formula	system	functional	remark	result
amorphous indium gallium zinc oxide (In:Ga:Zn = 2:3:1 in atomic ratio) with interstitial fluorine	site occupied as fluoride at defect charge -1, F shared by two In cations 2.09 and 2.23 Å away, electron chemical potential at the CBM, ½F2 reference state	DD-PBE0	a learned potential made the glass; not checked against measurements; one site in one model	E_form, charge state -1 -3.96 eV
amorphous 5:1:3 indium-gallium-zinc oxide	In atom (bonded to 5 O; 3.22 Å from the defect) at an O vacancy holding two H (charge +2; as one H on metal and a hydroxyl; the missing O was bonded to 3 In and 1 Zn; nearest metals In at 2.1 Å, In at 2.1 Å, In at 2.6 Å, Zn at 2.7 Å and In at 3.6 Å)	LAK on r2SCAN geometries	such values missed their lab check, which had only other elements; a learned potential made the glass; includes a lasting rearrangement of the glass	¹¹⁵In NQCC (C_Q) 338 MHz